According to HSE06-D3(BJ)//r²SCAN+rVV10, the ligand transfer F* + SiCl(CH3)3 → Cl* + SiF(CH3)3, which hands Cl to a top Mg atom (originally bonded to 5 F) on MgF2(110) (1.58 nm² cell) (remark: r2SCAN+rVV10 missed its lab check on barriers) has an E(TS) − E(adsorbed state) of 0.99 eV, an E_TS − E_separated reactants of -0.10 eV and a reverse reaction barrier with the products still adsorbed of 0.64 eV.
At the r2SCAN meta-GGA level, an O atom (bonded to 3 In and 1 Zn; 3.18 Å from the defect) at an O vacancy holding one H (charge +1; as H on metal; the missing O was bonded to 2 In and 1 Ga; nearest metals Ga at 1.7 Å, In at 2.4 Å, In at 2.6 Å, In at 3.3 Å and In at 3.6 Å) in amorphous In-Ga-Zn oxide (In:Ga:Zn = 4:1:1) (remark: not checked against measurements; a learned potential made the glass; without the cell's charged background, about 0.2 eV higher per unit of positive charge; with the core hole its sign may differ) shows an O 1s BE shift (initial state only) vs. mean O BE of the defect-free film of 0.24 eV and an O 1s binding energy shift in the initial-state approximation, relative to the same atom without the defect of 0.09 eV.